Calculated properties

Calculations on Fe₂AlB₂ MAB phase with DFT (PBEsol) yield a ΔHf of -0.46 eV per atom.
Calculations on Rh₂Ge (space group P6̄2m) with rSCAN yield a ΔHf of -0.38 eV per atom.
With DFT (PBEsol), we obtain for LaSc₂Ga₂ (space group I4/mmm) a ΔHf of -0.51 eV per atom.
With r²SCAN+D3(BJ)+SOC, we obtain for InGa₃AlAs₅ (space group R3m) a ΔHf of -0.44 eV per atom.